Computed values

InGa₄AlP₆ (space group Cm, #8), (100) plane strained biaxially by +0.5%; HSE06@PBE; calculated band gap 2.14 eV